First-principles data

Formula	Space group	Functional	Remark	Enthalpy of mixing ΔH_mix from the P-4m2 end members In2B2PSb3 and In2B2PAs3 [meV/atom]
In4B4P2Sb5As	Fmm2	LDA	doubtful: it includes the strain energy of another functional's geometry	0.020